V6AlSn [Pm-3] by OFR2 => net magnetic moment μ 0.3 μ_B/atom
perovskite manganese(II) titanate, (001) face, 10.2 Å thick film by HSE06 (remark: not the ground state) => net magnetic moment μ 1.0 μ_B/atom
Rh4NiZn, (100) film, ≈13-Å-thick layer with the outermost Ni substituted by Fe, indices in the ordered crystal's lattice basis by HSE06 => net magnetic moment μ 1.0 μ_B/atom
TaCo2Ni [I-4m2] by OFR2 => net magnetic moment μ 0.4 μ_B/atom
RhCo2Pt [I-4m2], (100) face, 7.4 Å thick film by HISS => net magnetic moment μ 1.5 μ_B/atom
Ba2LaRuS3O3 [Fmm2] by SOGGA => net magnetic moment μ 0.2 μ_B/atom
La2Mn2CGe2 [C2/m], (010) face, 8.2 Å thick film by HSE06 => net magnetic moment μ 1.0 μ_B/atom
YMn3Ga4O12 [Im-3] by r²SCAN+rVV10 (remark: not the ground state) => net magnetic moment μ 0.6 μ_B/atom
CaV3O8 [C2/m], (110) surface, 14.0 Å film by r2SCAN => net magnetic moment μ 0.1 μ_B/atom
TiW2Mn [F-43m], (110) face, 10.8 Å thick film by BLYP => net magnetic moment μ 0.2 μ_B/atom
Co5BSi2 [I4/mcm], (101) face, 3.8 Å thick film by PBEsol => net magnetic moment μ 0.6 μ_B/atom
RuIr2Co2, (0001) film, about 10 Å thick (on the ordered crystal's own axes), with Cu for the outermost Ir by PBEsol (remark: doubtful) => net magnetic moment μ 0.5 μ_B/atom
Mn2Fe3Al3 [Immm], (010) face, 5.9 Å thick film by r2SCAN => net magnetic moment μ 1.4 μ_B/atom
HfMnIr2 [Fm-3m], (110) face, 6.7 Å thick film by r2SCAN => net magnetic moment μ 1.1 μ_B/atom
Mn2Ge [I4/mmm] by r2SCAN => net magnetic moment μ 2.3 μ_B/atom
TaCo5Cu2 [I4/mmm] by r2SCAN => net magnetic moment μ 0.8 μ_B/atom
Ba3RuFe2O9 [P-3m1] by HSE06 => net magnetic moment μ 0.8 μ_B/atom
YCu2O4 [I41/a] by optPBE-vdW => net magnetic moment μ 0.1 μ_B/atom
TiAuAl, (11-20) film, about 11 Å thick, with Ga for the outermost Al by PBEsol => net magnetic moment μ 0.0 μ_B/atom
KRuPb2O6 [P2_1/c], (010) face, 6.3 Å thick film by PBEsol => net magnetic moment μ 0.1 μ_B/atom
ScHfCuGa [F-43m], (110) face, 9.2 Å thick film by r2SCAN (remark: doubtful) => net magnetic moment μ 0.2 μ_B/atom
Mn2AlO6 [P-31m], (10-10) face, 16.3 Å thick film by HSE06 => net magnetic moment μ 0.6 μ_B/atom
FeCoPdNi [P4mm], (110) face, 5.4 Å thick film by HSE06 => net magnetic moment μ 1.6 μ_B/atom
VSnS2Se2 [P2/m] by MS0 => net magnetic moment μ 0.2 μ_B/atom
iron diantimonide [Pnnm], (010) face, 6.4 Å thick film by r²SCAN+rVV10 => net magnetic moment μ 0.6 μ_B/atom
K2RuBr6 [C2/m] by v2-sregTM => net magnetic moment μ 0.2 μ_B/atom
Heusler MnRu2Ga [Fm-3m], (110) face, 4.2 Å thick film by r2SCAN (remark: not the ground state; doubtful) => net magnetic moment μ 0.4 μ_B/atom
MnNiSn [F-43m], (110) face, 8.2 Å thick film by PBEsol => net magnetic moment μ 1.3 μ_B/atom
Fe4PtNi, (110) film, ≈8-Å-thick layer with the outermost Fe substituted by Co, indices in the ordered crystal's lattice basis by PBEsol => net magnetic moment μ 1.7 μ_B/atom
Co2Ni2Cu, (10-10) film, ≈8-Å-thick layer with the outermost Ni substituted by Pt, indices in the ordered crystal's lattice basis by r2SCAN => net magnetic moment μ 1.0 μ_B/atom
cubic double perovskite strontium nickel molybdate by r²SCAN+rVV10 => net magnetic moment μ 0.2 μ_B/atom
U2N3 [P-3m1] by r2SCAN => net magnetic moment μ 0.6 μ_B/atom